Simulation summary

r²SCAN run on tetragonal ScMgZr₂C (space group P4/mmm) finished: E_f = -0.40 eV atom⁻¹